Calculated properties

* Ta2Ru3Si2 in R3m: r2SCAN atomisation energy per atom including spin-orbit effects 6.71 eV atom⁻¹
* calcium hexafluoroplatinate in P-31c, No. 163: r2SCAN atomisation energy per atom including spin-orbit effects 4.17 eV atom⁻¹
* calcium magnesium tungstate in I4/m, No. 87: r2SCAN atomisation energy per atom including spin-orbit effects 6.03 eV atom⁻¹
* Li4RuIrO6 in C2, No. 5: r2SCAN atomisation energy per atom including spin-orbit effects 4.63 eV atom⁻¹